Calculated properties

crystal; space group; theory; remark; mixing energy relative to CsSnI₃ and RbSnI₃ in the Pm3̄m structure [meV atom⁻¹]
cesium rubidium tin iodide Cs₂RbSn₃I₉; P3̄m1; PBE+D3; doubtful: it includes the strain energy of another functional's geometry; 0.063